formula	system	theory	Hf-I distance (bond that the reaction breaks) [Å]	Hf-I Mayer bond order (bond that the reaction breaks)	H-N distance (bond that the reaction breaks) [Å]	H-N Mayer bond order (bond that the reaction breaks)	Hf-N distance (bond that the reaction forms) [Å]	Hf-N Mayer bond order (bond that the reaction forms)
the transition state of the gas-phase protolysis HfI4 + (CH3)2NNH2 → Hf(CH3N(CH3)NH)I3 + HI	singlet path, step 2 of 2	ωB97X-D3(BJ)	4.72	0.03	1.44	0.25	2.11	1.29